Relaxed structures from a DFT study of the gas-phase reaction Hf(CH3O)(MeCp)2(CH3) + SiH(NH2)3 → HfH(CH3O)(MeCp)(CH3) + Si(NH2)3(cyclo[C(CH3)CHCHCHCH]); second reactant: a molecular model of a hydride on nitride, surface modeled: silicon nitride

They can include metastable forms and fragments. Learned potentials proposed many of the starting structures.

A free molecule (8 C, 14 H, 1 Hf and 1 O atoms, singlet), relaxed in ωB97X-D3(BJ):
24
pbc="F F F"
Hf 0.238 0.654 0.306
C -1.169 0.471 2.03
H -1.048 1.381 2.65
H -2.231 0.418 1.731
H -0.969 -0.393 2.688
C -2.727 -0.179 -1.418
H -3.288 -0.448 -0.511
H -2.821 0.907 -1.571
H -3.207 -0.682 -2.273
C -1.285 -0.587 -1.301
C -0.749 -1.537 -0.395
H -1.322 -2.102 0.341
C 0.658 -1.609 -0.596
H 1.355 -2.243 -0.047
C 0.993 -0.704 -1.634
H 1.996 -0.509 -2.017
C -0.203 -0.069 -2.062
H -0.283 0.695 -2.835
C 3.298 0.846 1.494
H 3.811 1.801 1.285
H 3.824 0.043 0.947
H 3.378 0.639 2.575
O 1.958 0.917 1.107
H -0.205 2.291 -0.491

The products' complex (14 C, 27 H, 1 Hf, 3 N, 1 O and 1 Si atoms, singlet), relaxed in ωB97X-D3(BJ):
47
pbc="F F F"
Hf 0.595 -1.279 0.13
C 1.215 -2.245 2.101
H 0.523 -3.046 2.419
H 1.287 -1.537 2.946
H 2.212 -2.717 2.002
C -1.726 -3.958 0.06
H -1.977 -4.966 -0.312
H -1.51 -4.037 1.135
H -2.608 -3.313 -0.057
C -0.551 -3.395 -0.686
C 0.813 -3.718 -0.469
H 1.186 -4.402 0.293
C 1.604 -2.993 -1.395
H 2.691 -3.02 -1.465
C 0.732 -2.215 -2.193
H 1.031 -1.533 -2.991
C -0.593 -2.462 -1.754
H -1.501 -2 -2.144
C -0.907 3.722 1.968
H 0.01 4.313 1.821
H -0.731 3.043 2.816
H -1.723 4.408 2.242
C -1.271 2.941 0.699
C -1.507 3.729 -0.549
H -0.854 4.534 -0.897
C -2.625 3.269 -1.17
H -3.023 3.622 -2.124
C -3.222 2.218 -0.351
H -4.128 1.664 -0.604
C -2.464 2.044 0.764
H -2.647 1.324 1.565
C 3.404 -0.276 -1.079
H 3.964 0.682 -1.116
H 3.153 -0.54 -2.126
H 4.113 -1.042 -0.708
O 2.279 -0.17 -0.267
N 0.535 0.685 1.533
H 1.449 0.779 1.957
H -0.174 0.483 2.223
Si 0.165 1.786 0.23
H -1.227 -1.028 0.706
N -0.302 0.685 -1.053
H -1.3 0.573 -1.178
H 0.153 0.856 -1.94
N 1.549 2.71 -0.117
H 2.409 2.215 -0.301
H 1.498 3.61 -0.563

The products' complex (14 C, 27 H, 1 Hf, 3 N, 1 O and 1 Si atoms, singlet), relaxed in ωB97X-D3(BJ):
47
pbc="F F F"
Hf -0.11 -1.264 0.766
C 0.206 -0.181 2.814
H 1.207 0.266 2.976
H -0.541 0.58 3.109
H 0.134 -0.98 3.576
C 2.771 2.712 -1.655
H 2.984 3.266 -2.583
H 3.175 3.284 -0.806
H 3.31 1.754 -1.699
C 1.261 2.489 -1.502
C 0.581 1.662 -2.545
H 0.942 0.69 -2.883
C -0.571 2.273 -2.926
H -1.3 1.88 -3.638
C -0.686 3.55 -2.226
H -1.511 4.256 -2.341
C 0.397 3.709 -1.421
H 0.619 4.575 -0.793
C -2.684 -1.733 -1.693
H -1.993 -2.234 -2.385
H -2.644 -0.654 -1.91
H -3.708 -2.082 -1.907
C -2.314 -2.02 -0.265
C -1.642 -3.173 0.221
H -1.223 -3.964 -0.402
C -1.581 -3.1 1.636
H -1.101 -3.822 2.296
C -2.203 -1.895 2.036
H -2.31 -1.536 3.058
C -2.655 -1.234 0.866
H -3.19 -0.284 0.836
C 1.691 -3.922 1.16
H 2.549 -4.192 0.516
H 1.992 -4.101 2.21
H 0.867 -4.625 0.925
O 1.319 -2.597 0.966
N -0.749 1.058 0.227
H -1.301 1.504 0.948
H -1.245 1.063 -0.656
Si 0.912 1.605 0.142
H 0.055 -0.981 -1.119
N 1.829 0.131 0.307
H 2.188 -0.315 -0.524
H 2.501 0.078 1.06
N 1.349 2.628 1.438
H 1.104 3.605 1.409
H 1.317 2.267 2.38
